Computed values

Compound; Case; Theory; Remark; Quadrupole coupling C_Q of ¹⁷O [MHz]; Field-gradient asymmetry η
a-InGaZnO4 cooled at a rate of 3 × 10¹² K/s; "O atom (bonded to 1 Ga and 2 Zn; 3.89 Å from the defect) at an O vacancy holding two H (charge +2; as one H on metal and a hydroxyl; the missing O was bonded to 2 In and 1 Ga; nearest metals Ga at 1.9 Å, In at 2.0 Å, In at 2.3 Å, Ga at 3.3 Å and Zn at 3.6 Å)"; r²SCAN; "such values missed their lab check; a learned potential made the glass"; 5.78; 0.49